| compound | symmetry | system | experiment | functional | conduction band minimum below the vacuum level [eV] |
|---|---|---|---|---|---|
| scandium aluminate (ScAlO3) | C2/m | (001) face, 19.2 Å thin film | - | DFT (PBE) | 2.17 |
| bismuth oxytelluride (Bi2O2Te) | - | film, in (101) orientation,, ≈8-Å-thick layer with the outermost Bi substituted by Sb, indices in the ordered crystal's lattice basis | - | DFT (PBEsol) | 3.83 |
| zinc-blende CdSe | F-43m | (110) surface, 10.8 Å film | CdSe (wurtzite, P63mc): electron affinity = 4.95 eV (300 K) | DFT-LDA | 4.77 |
| zirconia (ZrO2) | - | film, in (010) orientation,, t ≈ 8 Å, outermost Zr atoms replaced with Ti | - | TPSS | 2.55 |
| Li2CsCl3(110) surface | Cmcm | 14.6 Å thin film | - | DFT (PBEsol) | 1.61 |
| NbS2I2 | - | two-dimensional (2D) nanosheet | - | HSE06@PBE | 3.46 |
| BP | - | sheet | - | DFT (r2SCAN) | 4.18 |
| AuBr | P42/ncm | sheet, 4 layers | - | HSE06@PBE | 3.25 |
| ordered Ga0.5Al0.5P(11-20) surface | P3m1 | 7.8 Å thin film | - | DFT (r2SCAN) | 3.87 |
| Bi4AsTe4I(010) surface | C2/m | 8.7 Å thin film | - | DFT-LDA | 4.83 |
| SnZrSe4 | - | neutral missing Sn atom (VSn) in a sheet, 36 atoms per supercell | - | DFT (PBE) | 5.63 |
| ordered Mg0.5Zn0.5Se(11-20) surface | P3m1 | 4.1 Å thin film | - | DFT (PBEsol) | 3.34 |